First-principles data

OH-terminated α-cristobalite SiO2(101) with 4.9 single Si-OH groups per nm², band of the Zr-O stretch of OH bonded to Zr (the higher in wavenumber of 2 such; one mode per cell) at the reacting site before the step Zr-O-H* + Hf(NMe2)4 → Zr-O-Hf(NMe2)3* + HNMe2 (earlier: ZrCl4 binds at O-H and loses Cl as HCl, then H2O replaces the grafted group's Cl with OH, releasing HCl (three times)), 1.6 nm² cell
functional: r2SCAN+rVV10
average bond length for the stretching mode: 1.920 Å
axial component of the bond's Cartesian interatomic force constant: 23.3 eV/Å²